First-principles data

polar orthorhombic (Pca21) Hf0.75Zr0.25O2 with Ba on 3.12% of the cation sites and compensating vacancies on 1.56% of the O sites, fully relaxed, single Hf23Zr8BaO63 SQS by r2SCAN+rVV10 (remark: not checked against measurements) → a lattice parameter 5.263 Å, b lattice parameter 5.029 Å, cell length c 5.080 Å
diamond cubic Si (Fd-3m), interstitial Zr, charge +1, spin 3/2, about Td symmetry, nucleus: Zr with 10 Si at 2.52 to 2.81 Å, part of the defect and with the most spin by r2SCAN on HSE06 geometries (remark: not checked against measurements) → C_Q(⁹¹Zr) 0.00 MHz
tetragonal ordered Ge0.25Si0.75 (P-4m2, tetragonal), potassium substituting for silicon (K_Si), ordered alloy, Wyckoff position 2g with 2 Si and 2 Ge neighbors at an average distance of 2.38 Å by HSE (remark: may be too deep; unreliable, as a larger cell changes the relaxation energy greatly; this method missed its lab check on levels) → Franck–Condon relaxation energy on electron trapping by the +1 charge state 0.16 eV, avg. phonon energy (e⁻ capture at q = +1) 26 meV
the reaction Pt(MeCp)(CH3)2* → Pt(MeCp)(CH3)* + CH3* on Si-terminated PtSi(011) (axes b < a < c) by optB88-vdW//rev-vdW-DF2 (remark: this method puts whole depositions too far uphill) → reaction energy at infinite separation of the adsorbed species -1.16 eV